formula; symmetry; system; method; remark; result; measured
CoPdPt6Ge4; No. 6; -; PBEsol; -; "density 15.27 g/cm³; mean distance to the nearest neighbour 2.462 Å; lattice constant a 5.863 Å; lattice constant b 3.940 Å; lattice constant c 7.658 Å; β of the conventional cell 90.88 °"; -
Mn2CoMg; No. 216; -; PBEsol; not the ground state; "density 6.166 g/cm³; mean distance to the nearest neighbour 2.566 Å; lattice constant a 5.925 Å; mean distance from the Mg site to its 8 nearest neighbours 2.566 Å"; -
Mn4Co8SnPb3; Pm-3m; -1.6% uniaxial strain along [001]; PBEsol; -; "density 11.16 g/cm³; mean distance to the nearest neighbour 2.568 Å; shortest distance from Co to its first shell of neighbours 2.549 Å; longest distance from Co to its first shell of neighbours 3.053 Å; mean transverse strain 0.616 %"; -
SiH8; No. 119; at 1 GPa; HSE06+D3; -; "density 0.675 g/cm³; mean distance to the nearest neighbour 1.154 Å"; -
Hg4Te2SSe; No. 8; -; PBEsol; -; "density 7.874 g/cm³; mean distance to the nearest neighbour 2.657 Å; lattice constant a 16.40 Å; lattice constant b 4.438 Å; lattice constant c 7.658 Å; β of the conventional cell 117.8 °"; -
GaBiS4; No. 65; -; r²SCAN; -; "density 4.887 g/cm³; mean distance to the nearest neighbour 2.478 Å; lattice constant a 8.362 Å; lattice constant b 8.486 Å; lattice constant c 3.897 Å; mean distance from the S site to its 3 nearest neighbours 2.557 Å"; -
Ta3WS6; No. 146; -; PBEsol; -; "density 8.934 g/cm³; mean distance to the nearest neighbour 2.420 Å; lattice constant a 5.668 Å; lattice constant c 18.42 Å; mean distance from the Ta site to its 6 nearest neighbours 2.453 Å"; -
AgCo2AlTe4; No. 121; -; r²SCAN; "not the ground state; doubtful"; "density 6.052 g/cm³; mean distance to the nearest neighbour 2.519 Å; lattice constant a 6.022 Å; lattice constant c 11.55 Å; mean distance from the Co site to its 4 nearest neighbours 2.459 Å"; -
TiFeCoSi; No. 93; -; PBEsol; -; "density 6.955 g/cm³; mean distance to the nearest neighbour 2.419 Å; lattice constant a 5.687 Å; lattice constant c 5.633 Å"; -
Sn4SiS4Se6; P3m1; -; HSE06+D3; -; "density 5.040 g/cm³; mean distance to the nearest neighbour 2.583 Å; lattice constant a 3.672 Å; lattice constant c 31.17 Å; mean distance from the Si site to its 6 nearest neighbours 2.474 Å"; -
BaPbScTiO6; F-43m; -; r²SCAN; -; "density 6.649 g/cm³; mean distance to the nearest neighbour 2.155 Å; lattice constant a 8.107 Å; mean distance from the Pb site to its 12 nearest neighbours 2.867 Å"; -
NbMoSi2C4; No. 156; -; r²SCAN; -; "density 5.078 g/cm³; mean distance to the nearest neighbour 1.946 Å; lattice constant a 3.161 Å; lattice constant c 11.08 Å; mean distance from the Nb site to its 4 nearest neighbours 2.069 Å"; -
In4Hf3PbTe4; Pm; -; r²SCAN+D3(BJ); -; "density 8.221 g/cm³; mean distance to the nearest neighbour 2.889 Å; lattice constant a 7.514 Å; lattice constant b 3.276 Å; lattice constant c 14.08 Å; β of the conventional cell 93.32 °"; -
RuPd3Ge4; No. 6; -; r²SCAN; -; "density 9.400 g/cm³; mean distance to the nearest neighbour 2.481 Å; lattice constant a 5.805 Å; lattice constant b 3.343 Å; lattice constant c 6.470 Å; β of the conventional cell 90.06 °"; -
CrNi2Ga; No. 221; -; PBEsol; not the ground state; "density 8.491 g/cm³; mean distance to the nearest neighbour 2.456 Å; lattice constant a 5.719 Å; mean distance from the Ga site to its 8 nearest neighbours 2.497 Å"; -
VCd; P21/m; -; PBEsol; -; "density 8.139 g/cm³; mean distance to the nearest neighbour 2.594 Å; lattice constant a 2.789 Å; lattice constant b 2.786 Å; lattice constant c 8.587 Å; β of the conventional cell 92.72 °"; -
alpha-nitrogen; No. 205; -2.4% strain applied along the [110] axis; rev-vdW-DF2; -; "density 1.119 g/cm³; mean distance to the nearest neighbour 1.111 Å; shortest distance from N to its first shell of neighbours 1.111 Å; longest distance from N to its first shell of neighbours 1.111 Å; mean transverse strain 1.115 %"; unstrained N2 (face-centred cubic, Pa-3): density = 1.026 g/cm³ (single crystal)
MoGaO4; No. 65; -; r²SCAN; -; "density 6.064 g/cm³; mean distance to the nearest neighbour 1.935 Å; lattice constant a 6.447 Å; lattice constant b 6.714 Å; lattice constant c 2.906 Å; mean distance from the Ga site to its 6 nearest neighbours 1.968 Å"; -
Li2FeO4; No. 63; -; PBEsol; not the ground state; "density 3.022 g/cm³; mean distance to the nearest neighbour 1.753 Å; lattice constant a 5.582 Å; lattice constant b 8.443 Å; lattice constant c 6.236 Å; mean distance from the Li site to its first shell of neighbours 2.075 Å"; -
Cr2Ir; No. 227; under biaxial strain of +0.5% in the (001) plane; r²SCAN; -; "density 13.42 g/cm³; mean distance to the nearest neighbour 2.477 Å; shortest distance from Ir to its first shell of neighbours 2.742 Å; longest distance from Ir to its first shell of neighbours 2.877 Å; strain normal to the (001) plane -0.450 %"; -
C6H10ClNPbS2; No. 2; -; HSE06+D3; -; "density 2.624 g/cm³; mean distance to the nearest neighbour 1.328 Å; lattice constant a 4.492 Å; lattice constant b 10.78 Å; lattice constant c 11.38 Å; mean distance from the Cl site to its 2 nearest neighbours 2.868 Å"; -
In4S2SeTe3; No. 44; -; r²SCAN; -; "density 6.111 g/cm³; mean distance to the nearest neighbour 2.803 Å; lattice constant a 4.161 Å; lattice constant b 5.712 Å; lattice constant c 22.53 Å; mean distance from the In site to its first shell of neighbours 2.945 Å"; -
Au5Zn; No. 189; -; PBEsol; -; "density 17.59 g/cm³; mean distance to the nearest neighbour 2.826 Å; lattice constant a 4.933 Å; lattice constant c 4.704 Å; mean distance from the Zn site to its 12 nearest neighbours 2.852 Å"; -
TlSnGaF6; No. 143; -; rev-vdW-DF2; -; "density 5.738 g/cm³; mean distance to the nearest neighbour 2.054 Å; lattice constant a 5.753 Å; lattice constant c 5.117 Å; mean distance from the Tl site to its 9 nearest neighbours 2.934 Å"; -